Computed values

compound & symmetry & method & size of the longitudinal piezoelectric coefficient d along c [pC/N] \\
\hline
NaBaMgGaS4 & I-4 & r2SCAN, for one domain at 0 K & 0.0 \\
ZnMg2P2 & P3m1 & r2SCAN, for one domain at 0 K & 24.7 \\